First-principles data

Bi1 C2 S1 Zr4 (P6̄m2); r2SCAN; EFG tensor eigenvalue Vzz for S: 2.06 ×10²¹ V/m²; asymmetry parameter of the electric field gradient at S: 0.00; magnitude of e²qQ/h at the S site: 3.46 MHz; position of the highest-frequency peak in the sulfur NQR spectrum: 1.73 MHz
Ti(HPO₄)₂·H₂O (P2₁/c); r2SCAN+rVV10; EFG tensor eigenvalue Vzz for Ti: -0.38 ×10²¹ V/m²; asymmetry parameter of the electric field gradient at Ti: 0.30; magnitude of e²qQ/h at the Ti site: 2.25 MHz; position of the highest-frequency peak in the titanium NQR spectrum: 0.477 MHz
K1 Na1 Se3 (Cmc2₁); r2SCAN+rVV10; EFG tensor eigenvalue Vzz for K: 0.77 ×10²¹ V/m²; asymmetry parameter of the electric field gradient at K: 0.93; magnitude of e²qQ/h at the K site: 1.12 MHz; position of the highest-frequency peak in the potassium NQR spectrum: 0.638 MHz; EFG tensor eigenvalue Vzz for Na: -0.41 ×10²¹ V/m²; asymmetry parameter of the electric field gradient at Na: 1
Ba1 Co1 Ge1 (P4/nmm); r2SCAN+rVV10; EFG tensor eigenvalue Vzz for Ba: -7.98 ×10²¹ V/m²; asymmetry parameter of the electric field gradient at Ba: 0.15; magnitude of e²qQ/h at the Ba site: 45.5 MHz; position of the highest-frequency peak in the barium NQR spectrum: 22.9 MHz; EFG tensor eigenvalue Vzz for Co: 1.23 ×10²¹ V/m²; asymmetry parameter of the electric field gradient at Co: 0.54
C₁₄H₈Br₂N₂O₂Re (P1̄); r2SCAN+rVV10; EFG tensor eigenvalue Vzz for Re: 45.9 ×10²¹ V/m²; asymmetry parameter of the electric field gradient at Re: 0.87; magnitude of e²qQ/h at the Re site: 2151 MHz; position of the highest-frequency peak in the rhenium NQR spectrum: 582 MHz
Pt3 S2 Sb2 (I2₁3); r2SCAN; EFG tensor eigenvalue Vzz for Sb: 15.5 ×10²¹ V/m²; asymmetry parameter of the electric field gradient at Sb: 0.00; magnitude of e²qQ/h at the Sb site: 203 MHz; position of the highest-frequency peak in the antimony NQR spectrum: 61.0 MHz; EFG tensor eigenvalue Vzz for S: -3.29 ×10²¹ V/m²; asymmetry parameter of the electric field gradient at S: 0.00
As1 Ba1 Ni2 Sb1 (I4mm); r2SCAN; EFG tensor eigenvalue Vzz for As: 6.88 ×10²¹ V/m²; asymmetry parameter of the electric field gradient at As: 0.00; magnitude of e²qQ/h at the As site: 51.7 MHz; position of the highest-frequency peak in the arsenic NQR spectrum: 25.9 MHz
C₁₆H₁₄O₂S (P1̄); r2SCAN+rVV10; EFG tensor eigenvalue Vzz for S: -22.4 ×10²¹ V/m²; asymmetry parameter of the electric field gradient at S: 0.81; magnitude of e²qQ/h at the S site: 37.6 MHz; position of the highest-frequency peak in the sulfur NQR spectrum: 20.8 MHz
Al2 Au2 Ba1 (C2/c); r2SCAN; EFG tensor eigenvalue Vzz for Ba: 1.69 ×10²¹ V/m²; asymmetry parameter of the electric field gradient at Ba: 0.37; magnitude of e²qQ/h at the Ba site: 9.64 MHz; position of the highest-frequency peak in the barium NQR spectrum: 4.93 MHz; EFG tensor eigenvalue Vzz for Al: 2.02 ×10²¹ V/m²; asymmetry parameter of the electric field gradient at Al: 0.47
Rh1 Si1 Y1 (Pnma); r2SCAN; EFG tensor eigenvalue Vzz for Y: 3.02 ×10²¹ V/m²; asymmetry parameter of the electric field gradient at Y: 0.64; EFG tensor eigenvalue Vzz for Rh: 4.85 ×10²¹ V/m²; asymmetry parameter of the electric field gradient at Rh: 0.36; EFG tensor eigenvalue Vzz for Si: 1.67 ×10²¹ V/m²; asymmetry parameter of the electric field gradient at Si: 0.15
Mn4 Sc1 Si2 (Cmmm); r2SCAN; EFG tensor eigenvalue Vzz for Sc: -0.81 ×10²¹ V/m²; asymmetry parameter of the electric field gradient at Sc: 0.57; magnitude of e²qQ/h at the Sc site: 4.32 MHz; position of the highest-frequency peak in the scandium NQR spectrum: 0.895 MHz; EFG tensor eigenvalue Vzz for Si: 1.09 ×10²¹ V/m²; asymmetry parameter of the electric field gradient at Si: 0.08
Am1 O12 P4 Rb2 (I4̄); r2SCAN; EFG tensor eigenvalue Vzz for Rb: -4.96 ×10²¹ V/m²; asymmetry parameter of the electric field gradient at Rb: 0.26; magnitude of e²qQ/h at the Rb site: 16.0 MHz; position of the highest-frequency peak in the rubidium NQR spectrum: 8.10 MHz; EFG tensor eigenvalue Vzz for P: -8.11 ×10²¹ V/m²; asymmetry parameter of the electric field gradient at P: 0.60
La7 Ni2 S2 (Imm2); r2SCAN; EFG tensor eigenvalue Vzz for Ni: -5.66 ×10²¹ V/m²; asymmetry parameter of the electric field gradient at Ni: 0.76; magnitude of e²qQ/h at the Ni site: 22.2 MHz; position of the highest-frequency peak in the nickel NQR spectrum: 12.1 MHz
As1 La1 Ni1 O1 (P4/nmm); r2SCAN; EFG tensor eigenvalue Vzz for O: 0.95 ×10²¹ V/m²; asymmetry parameter of the electric field gradient at O: 0.00; magnitude of e²qQ/h at the O site: 0.591 MHz; position of the highest-frequency peak in the oxygen NQR spectrum: 0.177 MHz
F2 O1 Sb4 Sr8 (I4/mmm); r2SCAN+rVV10; EFG tensor eigenvalue Vzz for O: 4.77 ×10²¹ V/m²; asymmetry parameter of the electric field gradient at O: 0.00; magnitude of e²qQ/h at the O site: 2.95 MHz; position of the highest-frequency peak in the oxygen NQR spectrum: 0.885 MHz; EFG tensor eigenvalue Vzz for F: -2.81 ×10²¹ V/m²; asymmetry parameter of the electric field gradient at F: 0.00
Sr2Ni4Ga3Sn (P-4m2); r2SCAN; EFG tensor eigenvalue Vzz for Sr: 1.17 ×10²¹ V/m²; asymmetry parameter of the electric field gradient at Sr: 0.25; magnitude of e²qQ/h at the Sr site: 8.59 MHz; position of the highest-frequency peak in the strontium NQR spectrum: 1.43 MHz; EFG tensor eigenvalue Vzz for Sn: -10.4 ×10²¹ V/m²; asymmetry parameter of the electric field gradient at Sn: 0.00
Ga5 Ru3 Y2 (Ibam); r2SCAN; EFG tensor eigenvalue Vzz for Y: 7.35 ×10²¹ V/m²; asymmetry parameter of the electric field gradient at Y: 0.32
CoPt(NH₃)₄(C₂O₄)₂·4H₂O (I222); r2SCAN+U+rVV10; EFG tensor eigenvalue Vzz for N: -2.22 ×10²¹ V/m²; asymmetry parameter of the electric field gradient at N: 0.28; magnitude of e²qQ/h at the N site: 1.10 MHz; position of the highest-frequency peak in the nitrogen NQR spectrum: 0.899 MHz; EFG tensor eigenvalue Vzz for Co: -10.6 ×10²¹ V/m²; asymmetry parameter of the electric field gradient at Co: 0.17
Pa1 Sc2 Se6 Tl2 (C2/m); r2SCAN+rVV10; EFG tensor eigenvalue Vzz for Tl: -7.64 ×10²¹ V/m²; asymmetry parameter of the electric field gradient at Tl: 0.08; EFG tensor eigenvalue Vzz for Sc: 0.26 ×10²¹ V/m²; asymmetry parameter of the electric field gradient at Sc: 0.28; magnitude of e²qQ/h at the Sc site: 1.38 MHz; position of the highest-frequency peak in the scandium NQR spectrum: 0.293 MHz
Sc8NiCu2 (C2/m); r2SCAN; EFG tensor eigenvalue Vzz for Ni: 1.86 ×10²¹ V/m²; asymmetry parameter of the electric field gradient at Ni: 0.96; magnitude of e²qQ/h at the Ni site: 7.28 MHz; position of the highest-frequency peak in the nickel NQR spectrum: 4.16 MHz; EFG tensor eigenvalue Vzz for Cu: -4.07 ×10²¹ V/m²; asymmetry parameter of the electric field gradient at Cu: 0.50
Ag1 O4 Te1 (P1̄); r2SCAN; EFG tensor eigenvalue Vzz for Ag: -5.98 ×10²¹ V/m²; asymmetry parameter of the electric field gradient at Ag: 0.35
Eu1 In1 Pd1 (Pnma); r2SCAN; EFG tensor eigenvalue Vzz for Eu: 6.52 ×10²¹ V/m²; asymmetry parameter of the electric field gradient at Eu: 0.18; magnitude of e²qQ/h at the Eu site: 142 MHz; position of the highest-frequency peak in the europium NQR spectrum: 42.4 MHz; EFG tensor eigenvalue Vzz for Pd: 9.06 ×10²¹ V/m²; asymmetry parameter of the electric field gradient at Pd: 0.49
Mn3 Si2 Te6 (P3̄1c); r2SCAN+rVV10; EFG tensor eigenvalue Vzz for Si: -2.70 ×10²¹ V/m²; asymmetry parameter of the electric field gradient at Si: 0.00; EFG tensor eigenvalue Vzz for Te: 42.1 ×10²¹ V/m²; asymmetry parameter of the electric field gradient at Te: 0.36
Mo4 Ru1 V5 (P4/mmm); r2SCAN; EFG tensor eigenvalue Vzz for Ru: -5.43 ×10²¹ V/m²; asymmetry parameter of the electric field gradient at Ru: 0.00; magnitude of e²qQ/h at the Ru site: 60.4 MHz; position of the highest-frequency peak in the ruthenium NQR spectrum: 18.1 MHz
Cu2 F6 H3 (C2/c); r2SCAN+U; EFG tensor eigenvalue Vzz for Cu: -9.96 ×10²¹ V/m²; asymmetry parameter of the electric field gradient at Cu: 0.31; magnitude of e²qQ/h at the Cu site: 53.0 MHz; position of the highest-frequency peak in the copper NQR spectrum: 26.9 MHz
Al1 Fr2 Na1 Sb2 (Ibam); r2SCAN+rVV10; EFG tensor eigenvalue Vzz for Al: 0.10 ×10²¹ V/m²; asymmetry parameter of the electric field gradient at Al: 0.31; magnitude of e²qQ/h at the Al site: 0.356 MHz; position of the highest-frequency peak in the aluminum NQR spectrum: 0.105 MHz; EFG tensor eigenvalue Vzz for Sb: -13.6 ×10²¹ V/m²; asymmetry parameter of the electric field gradient at Sb: 0.35
Cs2 F12 Na1 Rh3 (R3̄m); r2SCAN; EFG tensor eigenvalue Vzz for Cs: -0.81 ×10²¹ V/m²; asymmetry parameter of the electric field gradient at Cs: 0.00; magnitude of e²qQ/h at the Cs site: 0.067 MHz; position of the highest-frequency peak in the cesium NQR spectrum: 0.014 MHz; EFG tensor eigenvalue Vzz for Na: 0.21 ×10²¹ V/m²; asymmetry parameter of the electric field gradient at Na: 0.00
La2 Pt4 Si3 Ti1 (P4̄m2); r2SCAN; EFG tensor eigenvalue Vzz for La: 8.64 ×10²¹ V/m²; asymmetry parameter of the electric field gradient at La: 0.21; magnitude of e²qQ/h at the La site: 43.0 MHz; position of the highest-frequency peak in the lanthanum NQR spectrum: 9.18 MHz; EFG tensor eigenvalue Vzz for Ti: 2.64 ×10²¹ V/m²; asymmetry parameter of the electric field gradient at Ti: 0.00
BaAsN (C2/m); r2SCAN+rVV10; EFG tensor eigenvalue Vzz for Ba: 6.41 ×10²¹ V/m²; asymmetry parameter of the electric field gradient at Ba: 0.43; magnitude of e²qQ/h at the Ba site: 36.6 MHz; position of the highest-frequency peak in the barium NQR spectrum: 18.8 MHz; EFG tensor eigenvalue Vzz for As: 24.4 ×10²¹ V/m²; asymmetry parameter of the electric field gradient at As: 0.22
TlSc2F7 (Cmmm); r2SCAN; EFG tensor eigenvalue Vzz for Tl: -7.46 ×10²¹ V/m²; asymmetry parameter of the electric field gradient at Tl: 0.71; EFG tensor eigenvalue Vzz for Sc: -1.07 ×10²¹ V/m²; asymmetry parameter of the electric field gradient at Sc: 0.42; magnitude of e²qQ/h at the Sc site: 5.68 MHz; position of the highest-frequency peak in the scandium NQR spectrum: 1.19 MHz
Mn2 O3 Pr2 Se2 (I4/mmm); r2SCAN; EFG tensor eigenvalue Vzz for Mn: -8.44 ×10²¹ V/m²; asymmetry parameter of the electric field gradient at Mn: 0.01; magnitude of e²qQ/h at the Mn site: 67.3 MHz; position of the highest-frequency peak in the manganese NQR spectrum: 20.2 MHz; EFG tensor eigenvalue Vzz for Se: 1.27 ×10²¹ V/m²; asymmetry parameter of the electric field gradient at Se: 0.00
O3 Tm1 V1 (Pnma); r2SCAN+U; EFG tensor eigenvalue Vzz for V: -8.13 ×10²¹ V/m²; asymmetry parameter of the electric field gradient at V: 0.23; magnitude of e²qQ/h at the V site: 10.2 MHz; position of the highest-frequency peak in the vanadium NQR spectrum: 2.18 MHz